First-principles data

1. SnSiS3 in R3c: HSE06 (remark: doubtful: it includes the strain energy of another functional's geometry) energy of mixing from Si2S3 and Sn2S3 in the R-3 structure -125.8 meV/atom
2. Sn3SiS6 in R3: LDA (remark: doubtful: it includes the strain energy of another functional's geometry) energy of mixing from Si2S3 and Sn2S3 in the R-3 structure -51.12 meV/atom